At the LDA level, NiPt3Te4 (Fmmm) shows a DOS within ~0.2 eV of EF of 0.193 states/eV per atom.
According to r2SCAN, BaO9Sr2Ti3 (P4/mmm) (+1% biaxial strain parallel to (100), zero out-of-plane strain) has an average nearest-neighbor distance ⟨dNN⟩ of 2.137 Å, a shortest Sr–neighbor distance in the first coordination shell of 2.762 Å and a maximum first-shell Sr–neighbour separation r_max of 2.801 Å.